Simulation summary

Calculations on tetragonal yttrium barium gold oxide (YBa2Au3O6) (P4/mmm) with PBEsol yield a ΔH_f of -1.60 eV per atom.

Calculations on C30H16N9 (P-1) (at 1 GPa) with rVV10 (remark: doubtful: the cells may be in different spin or electronic states, so their differences needn't come from the stated change) yield a calculated VBM–CBM gap of 0.00 eV.

With PET-OMat-S (machine-learned potential), we obtain for CuSnS3 (R-3) (remark: doubtful: it includes the strain energy of another functional's geometry) a ΔH_f of -0.18 eV per atom.

Calculations on orthorhombic potassium iron selenide (K2FeSe2) (Ibam) with r2SCAN yield a G_Hill of 11.27 GPa, a VRH Young's modulus of 29.47 GPa, a largest local spin magnetic moment μ_spin of 3.428 Bohr magnetons, a ν_H of 0.307, a speed of sound (longitudinal, polycrystalline) of 3.478 km s⁻¹ and a polycrystalline transverse sound velocity of 1.835 km s⁻¹.